MoWGeSi3 (Cm), +4.5% uniaxial strain along [100] / PET-OMat-S (machine-learned potential) / E_strain: 29.56 meV atom⁻¹ / longitudinal stress in uniaxial tension (+) or compression (−): 14.38 GPa
Zn2LiNa3S4 (Imm2), +2.4% uniaxial strain along [100], other dimensions held / MACE-MPA-0 (machine-learned potential) / E_strain: 2.736 meV atom⁻¹ / longitudinal stress in uniaxial tension (+) or compression (−): 1.679 GPa
α-SnO (P4/nmm), +0.8% biaxial strain in the (001) plane / PBE+D3(BJ) / E_strain: 0.864 meV atom⁻¹ / average in-plane stress (tensile positive): 1.256 GPa
Pb3ZrTi2O9 (Pm), +1.6% biaxial strain in the (010) plane, other dimensions held / SevenNet-l3i5+D3(BJ) (machine-learned potential) / E_strain: 4.539 meV atom⁻¹ / average in-plane stress (tensile positive): 3.153 GPa
Sc3GaO6 (R3), -1% biaxial strain in the (0001) plane / PET-OMAD-S (machine-learned potential) / E_strain: 2.556 meV atom⁻¹ / average in-plane stress (tensile positive): -3.692 GPa
YInGa2O6 (Cm), -1.2% uniaxial strain along [100] / PBE / E_strain: 0.735 meV atom⁻¹ / longitudinal stress in uniaxial tension (+) or compression (−): -1.368 GPa
CoNi2Al3 (P4/mmm), +2.25% shear strain between [100] and [001] / PET-MAD-S 1.6 (machine-learned potential) / E_strain: 2.546 meV atom⁻¹ / stress in shear: 3.145 GPa
α-quartz SiO2 (P3_221), +3% biaxial strain in the (0001) plane / PET-OMat-S+D3(BJ) (machine-learned potential) / E_strain: 6.509 meV atom⁻¹ / average in-plane stress (tensile positive): 2.639 GPa